Simulation summary

Compound; Symmetry; System; Method; Result
rhombohedral lanthanum molybdenum nitride (LaMoN3); R3c; temperature: 300; Boltzmann equation in r2SCAN; "directionally averaged lattice contribution to the thermal conductivity at room temperature (DFT, r2SCAN) 5.27 W/(m·K); lowest directional κL at room temperature (r2SCAN, phonon BTE) 4.85 W/(m·K); anisotropy factor κ_lat(max)/κ_lat(min) at room temperature from the BTE with the r2SCAN meta-GGA 1.13; mean phonon Γ/ω (r2SCAN, 300 K) 2.5 %; ratio of coherence conductivity κc to total lattice thermal conductivity κL at room temperature (BTE with the r2SCAN functional) 8.93 %"
rhombohedral palladium scandium oxide (PdScO2); R-3m; (01-12)-oriented surface; PBEsol; workfunction 4.65 eV